Simulation summary

PET-OMat-S (machine-learned potential) predicts that the (101) facet of Cr4NiV5 (space group P4/mmm) (5.7 Å thick film) has a surface energy σ of 2.93 J/m².
MS1 predicts that the (001) facet of NiPd4 (space group I4/mmm) (9.3 Å thick film) (remark: doubtful: it includes the strain energy of another functional's geometry) has a surface energy σ of 1.70 J/m².